First-principles data

compound; system; theory; remark; Ea (forward) [eV]; reverse barrier [eV]; reaction energy [eV]
SiO2 on Si(001); Si dangling bond (backed by three Si, a centre of the Pb family) near the interface, 0.9 Å into the Si from interface 1, total charge 0, reaction: Si-H + HF → Si-F + H2; RPBE; "one path at one site in one model; not checked against measurements"; 1.24; 2.12; -0.88
gallium dangling bond back-bonded to three arsenic atoms near the interface of Al2O3 with the (110) surface of In0.5Ga0.5As; 1.2 Å into the In0.5Ga0.5As from interface 1, the upper (110) face of In0.5Ga0.5As against Al2O3, total charge 0, reaction: Ga• + NH3 → Ga-NH2 + H; HISS; "one path at one site in one model; the dangling bond's spin starts on another atom; the released atom ends up bonded, not free; not checked against measurements"; 1.27; 1.92; -0.65